B2GP-PLYP-D3(BJ)//ωB97X-D3(BJ) run on gaseous Cr(CO)4(PMe3)⁺, quartet, cation of: tetracarbonyl(trimethylphosphine)chromium (remark: a ground state's spin is unsure; spin-contaminated) finished: E_el(doublet) − E_el(quartet) = -0.46 eV
B2GP-PLYP-D3(BJ)//ωB97X-D3(BJ) run on gaseous NiCl2(tmeda)⁺, quartet, cation of: dichloro(tetramethylethylenediamine)nickel (remark: a ground state's spin is unsure) finished: E_el(doublet) − E_el(quartet) = 0.42 eV